Q: What does PBE0-D3(BJ)//ωB97X-D3(BJ) give for gaseous YOCl (name: chlorooxoyttrium) (remark: not checked against measurements)?
A: The vertical ionization energy is 9.19 eV, the first adiabatic ionization energy is 8.76 eV, the E(neutral) − E(anion) with both at the neutral equilibrium geometry is 1.32 eV, the EA_adiab is 1.40 eV and the E(neutral) − E(anion) at the anion's equilibrium geometry is 1.46 eV.

Task: estimate the PBE0-D3(BJ)//ωB97X-D3(BJ) result for gaseous In(OH)2 (name: dihydroxoindium) (remark: not checked against measurements).
Answer: vertical ionization energy 8.61 eV, first adiabatic ionization energy 7.72 eV, E(neutral) − E(anion) with both at the neutral equilibrium geometry 1.82 eV, EA_adiab 2.28 eV and E(neutral) − E(anion) at the anion's equilibrium geometry 2.60 eV

Q: What does CCSD(T)//ωB97X-D3(BJ) give for gaseous RuO3F2 (name: difluorotrioxoruthenium) (remark: not checked against measurements)?
A: The vertical ionization energy is 13.33 eV, the EA_adiab is 4.76 eV and the E(neutral) − E(anion) at the anion's equilibrium geometry is 5.00 eV.

Q: What does ωB97M-V//ωB97X-D3(BJ) give for gaseous Si(allyl)H3 (name: (allyl)silane) (remark: not checked against measurements)?
A: The vertical ionization energy is 9.38 eV and the first adiabatic ionization energy is 8.78 eV.

Task: estimate the ωB97M-V//ωB97X-D3(BJ) result for gaseous EtCpH (name: 1-ethylcyclopentadiene).
Answer: vertical ionization energy 8.01 eV and first adiabatic ionization energy 7.78 eV

Task: estimate the CCSD(T)//ωB97X-D3(BJ) result for gaseous SiHBr2 (name: dibromosilyl radical) (remark: not checked against measurements).
Answer: vertical ionization energy 8.62 eV, E(neutral) − E(anion) with both at the neutral equilibrium geometry 1.69 eV, EA_adiab 2.58 eV and E(neutral) − E(anion) at the anion's equilibrium geometry 3.28 eV

Q: What does B2GP-PLYP-D3(BJ)//ωB97X-D3(BJ) give for gaseous CoF(NH2) (name: amidofluorocobalt) (remark: not checked against measurements)?
A: The vertical ionization energy is 9.47 eV.

Q: What does PBE0-D3(BJ)//ωB97X-D3(BJ) give for gaseous TiCpH (name: (cyclopentadienyl)hydridotitanium) (remark: not checked against measurements)?
A: The vertical ionization energy is 6.63 eV, the first adiabatic ionization energy is 6.57 eV and the E(neutral) − E(anion) with both at the neutral equilibrium geometry is 0.29 eV.

Q: What does ωB97M-V//ωB97X-D3(BJ) give for gaseous HfCl(NH2)2 (name: diamidochlorohafnium) (remark: not checked against measurements)?
A: The vertical ionization energy is 6.60 eV, the first adiabatic ionization energy is 6.42 eV, the E(neutral) − E(anion) with both at the neutral equilibrium geometry is 0.39 eV, the EA_adiab is 0.55 eV and the E(neutral) − E(anion) at the anion's equilibrium geometry is 0.66 eV.

Task: estimate the ωB97M-V//ωB97X-D3(BJ) result for gaseous TeO2 (name: tellurium dioxide) (remark: not checked against measurements).
Answer: vertical ionization energy 11.02 eV, first adiabatic ionization energy 10.71 eV, E(neutral) − E(anion) with both at the neutral equilibrium geometry 2.12 eV and E(neutral) − E(anion) at the anion's equilibrium geometry 2.41 eV

Task: estimate the B2GP-PLYP-D3(BJ)//ωB97X-D3(BJ) result for gaseous Si(OMe)(OEt) (name: ethoxo(methoxo)silicon) (remark: not checked against measurements).
Answer: vertical ionization energy 9.02 eV and first adiabatic ionization energy 8.31 eV

Q: What does ωB97M-V//ωB97X-D3(BJ) give for gaseous Ru(allyl)Cl(CO) (name: (allyl)(carbonyl)chlororuthenium) (remark: not checked against measurements)?
A: The vertical ionization energy is 8.52 eV, the first adiabatic ionization energy is 8.19 eV, the E(neutral) − E(anion) with both at the neutral equilibrium geometry is 0.71 eV, the EA_adiab is 1.72 eV and the E(neutral) − E(anion) at the anion's equilibrium geometry is 2.86 eV.

Q: What does ωB97M-V//ωB97X-D3(BJ) give for gaseous GaMe2(OH) (name: hydroxodimethylgallium) (remark: not checked against measurements)?
A: The vertical ionization energy is 10.00 eV and the first adiabatic ionization energy is 9.14 eV.

Q: What does CCSD(T)//ωB97X-D3(BJ) give for gaseous AsCl2(NEtMe) (name: dichloro(ethylmethylamino)arsine) (remark: not checked against measurements)?
A: The vertical ionization energy is 9.14 eV, the EA_adiab is 1.25 eV and the E(neutral) − E(anion) at the anion's equilibrium geometry is 3.07 eV.

Q: What does r2SCAN-D4//ωB97X-D3(BJ) give for gaseous SnF4 (name: tin tetrafluoride) (remark: not checked against measurements)?
A: The vertical ionization energy is 14.17 eV, the first adiabatic ionization energy is 13.62 eV, the E(neutral) − E(anion) with both at the neutral equilibrium geometry is 1.49 eV, the EA_adiab is 2.55 eV and the E(neutral) − E(anion) at the anion's equilibrium geometry is 3.89 eV.

Task: estimate the ωB97M-V//ωB97X-D3(BJ) result for gaseous Ta(O)Me2 (name: dimethyloxotantalum) (remark: not checked against measurements).
Answer: vertical ionization energy 7.78 eV, first adiabatic ionization energy 7.33 eV, E(neutral) − E(anion) with both at the neutral equilibrium geometry 0.87 eV, EA_adiab 1.07 eV and E(neutral) − E(anion) at the anion's equilibrium geometry 1.20 eV